When the reaction Fe(PMe3)* + PMe3(g) → Fe(PMe3)2* at a top Fe atom (originally bonded to 5 Cl) on FeCl2(10-14) (1.50 nm² cell) is calculated with HSE06-D3(BJ)//r2SCAN+rVV10 (remark: not checked against measurements), the ΔE_uptake of the ligand is -0.82 eV. We ran rev-vdW-DF2//r2SCAN+rVV10 on the reaction Zr* + F* + HCl(g) → ZrCl* + HF(g) at a top Zr atom (originally bonded to 6 F) on β-ZrF4 (-111) surface (1.80 nm² cell) (remark: not checked against measurements) and found that its ΔE_uptake of the ligand is 0.29 eV. We ran rev-vdW-DF2//r2SCAN+rVV10 on the reaction Ir* + HCOOH(g) → Ir(HCOO)* + 0.5 H2(g) at the added Ir atom (originally bonded to 3 Ir) on adatom-bearing Ir(111) (1.59 nm² cell) (remark: not checked against measurements; its electronic state is in doubt) and found that its ΔE_uptake of the ligand is -1.41 eV. When the reaction Al* + CH3OH(g) → Al(OCH3)* + H* (on O) at a top Al atom (originally bonded to 3 O) on bare amorphous Al2O3 (1.11 nm² cell) is calculated with HSE06-D3(BJ)//r2SCAN+rVV10 (remark: not checked against measurements; one patch of a glass that a learned potential made), the ΔE_uptake of the ligand is -1.94 eV. We ran rev-vdW-DF2//r2SCAN+rVV10 on the reaction Y* + F* + SiCl4(g) → YCl* + SiFCl3(g) at a top Y atom (originally bonded to 8 F) on (010) facet of YF3 (1.66 nm² cell) (remark: not checked against measurements) and found that its ΔE_uptake of the ligand is -0.32 eV. When the reaction Zn(C2H5)* + Cl* + C2H6(g) → Zn(C2H5)2* + HCl(g) at a top Zn atom (originally bonded to 4 Cl) on δ-ZnCl2 (100) slab (1.82 nm² cell) is calculated with rev-vdW-DF2//r2SCAN+rVV10 (remark: not checked against measurements; a state may be metastable), the ΔE_uptake of the ligand is 2.03 eV. We ran HSE06-D3(BJ)//r2SCAN+rVV10 on the reaction Ti(CH3)2* + F* + Al(CH3)3(g) → Ti(CH3)3* + AlF(CH3)2(g) at a top Ti atom (originally bonded to 4 O and 2 F) on fluorinated anatase TiO2(101) surface bearing 10.3 F per nm² (1.16 nm² cell) (remark: not checked against measurements; a state may be metastable) and found that its ΔE_uptake of the ligand is 1.71 eV. We ran r2SCAN+rVV10 on the reaction Hf* + F* + Al(CH3)3(g) → Hf(CH3)* + AlF(CH3)2(g) at a top Hf atom (originally bonded to 5 F and 1 O) on amorphous HfO2 surface with an F coverage of 6.7 nm⁻² (1.19 nm² cell) (remark: not checked against measurements; one patch of a glass that a learned potential made; the surface is metastable, as it has a lower form) and found that its ΔE_uptake of the ligand is 0.18 eV. We ran r2SCAN+rVV10 on the reaction AlH2* + F* + SiH4(g) → AlH3* + SiH3F(g) at the added Al atom (originally bonded to 5 F) on (01-12) face of α-AlF3 after addition of one AlF3 formula unit (1.92 nm² cell) (remark: not checked against measurements; a state may be metastable) and found that its ΔE_uptake of the ligand is 1.22 eV. When the reaction Ga(acac)* + F* + Sn(acac)2(g) → Ga(acac)2* + SnF(acac)(g) at a top Ga atom (originally bonded to 3 F and 2 O) on surface-fluorinated β-Ga2O3(010), 11.6 F nm⁻² (1.37 nm² cell) is calculated with rev-vdW-DF2//r2SCAN+rVV10 (remark: not checked against measurements; a state may be metastable; the surface is metastable, as it has a lower form), the ΔE_uptake of the ligand is -0.32 eV. We ran r2SCAN+rVV10 on the reaction Ni(C2H5)* + Cl* + C2H6(g) → Ni(C2H5)2* + HCl(g) at a top Ni atom (originally bonded to 5 Cl) on NiCl2(10-14) (1.44 nm² cell) (remark: not checked against measurements; another spin state is close in energy; includes a rearrangement of the surface) and found that its ΔE_uptake of the ligand is 1.78 eV. We ran HSE06-D3(BJ)//r2SCAN+rVV10 on the reaction Hf* + F* + SiCl4(g) → HfCl* + SiFCl3(g) at a top Hf atom (originally bonded to 6 F) on (100) facet of HfF4 (1.52 nm² cell) (remark: not checked against measurements) and found that its ΔE_uptake of the ligand is -0.29 eV.